First-principles data

Compound	Symmetry	System	Method	Electronic density of states near the Fermi level (within about 0.2 eV) [states/eV per atom]	DOS spin polarization near EF [%]	Maximum atom-resolved spin moment [Bohr magnetons]
Y₂CoNi₄Si₃	#115	+2% uniaxial deformation along [100]	TPSS	0.729	-10.13	1.655